Computed values

Formula	Space group	System	Theory	Computed lowest direct bandgap [eV]
tetragonal SiS2	I-42d	(110) surface, 10.0 Å film	HSE06@PBE	3.605